DFT results

[PBEsol+DMFT] zircon-type GdVO4, C on the O site (C_O), 1 in 24: largest long-lived d-shell local moment in the paramagnetic state = 0.249 μ_B, maximum short-time (τ = 0) d-shell moment = 1.527 μ_B
[PBEsol+DMFT] VOF (Pnma): largest long-lived d-shell local moment in the paramagnetic state = 1.971 μ_B, maximum short-time (τ = 0) d-shell moment = 2.136 μ_B
[PBEsol+DMFT] MnSn2 (I4/mcm), Lu on the Sn site (Lu_Sn), 1 in 16: largest long-lived d-shell local moment in the paramagnetic state = 3.223 μ_B, maximum short-time (τ = 0) d-shell moment = 3.441 μ_B
[PBEsol+DMFT] Ca2Ir4NiP3 (P-4m2): largest long-lived d-shell local moment in the paramagnetic state = 0.179 μ_B, maximum short-time (τ = 0) d-shell moment = 1.033 μ_B